HSE06 predicts that a monoclinic OsRuAl4(100) slab (space group C2/m, monoclinic) (16.7 Å slab) (remark: doubtful: the k-mesh, or the interpolation on it, may be too coarse) has a work function of 2.86 eV.
PBEsol predicts that a slab cut parallel to the (11-20) plane of CaAl2Si2 (~8 Å thick, outermost Ca replaced by Li) has a mean distance to the closest neighbouring atom of 2.558 Å, a thickness between the outermost atoms of 6.479 Å and a first-neighbor distance from a substitutional site to the film's host atoms of 2.705 Å.
MACE-MPA-0 (machine-learned potential) predicts that the W_{Mo}^{0} defect in trigonal WMoS2Te2 (space group P3m1, trigonal) (24-atom cell, chemical potentials of the pure elements) (remark: doubtful: it includes the strain energy of another functional's geometry) has a formation energy E_f of 0.40 eV.
r2SCAN gives hexagonal Na6ZnS4 (space group P6_3mc, hexagonal) a cell volume per atom of 21.2 Å3/atom.
r2SCAN predicts that orthorhombic WGeSi (space group Fmm2, orthorhombic) (remark: doubtful: it includes the strain energy of another functional's geometry) has an E_form of -0.06 eV/atom.
PBE predicts that the V_{Nb}^{0} defect in tetragonal Ti2NbN3 (space group I4/mmm, tetragonal) (supercell size: 30 atoms) has a density of states within about 0.4 eV of the Fermi energy of 0.402 states/eV per atom.
PBE gives the V_{W}^{0} defect in tetragonal WO3 (space group P4/mmm, tetragonal) (-1% biaxial strain in the (001) plane, 32-atom supercell) (remark: doubtful: the moment doesn't fit the electron count, so bands are partly filled on this k-mesh) a total spin magnetic moment of the cell of 5.809 μB and a maximum site-projected spin moment of 1.141 μB.
PBEsol predicts that substitutional vanadium on the tin site in monoclinic SnGe2O6 (space group C2/c, monoclinic) (1 of 4 replaced) has a total spin magnetic moment of the cell of 1 μB and a maximum site-projected spin moment of 0.692 μB.